DFT results

Crystal  Space group  Theory  Result
WCo2Ir  Cmcm, #63  r2SCAN  volume 13 Å³ per atom
ScMg2Ru  P4mm, #99  r2SCAN  absorption of a small sphere in water (400 to 700 nm) 16 μm²/μm³; absorption of a small sphere in water (700 to 1350 nm) 7.1 μm²/μm³